Computed values

r2SCAN meta-GGA run on Ir2TiAl (space group I4/mmm) finished: incompressibility = 251 GPa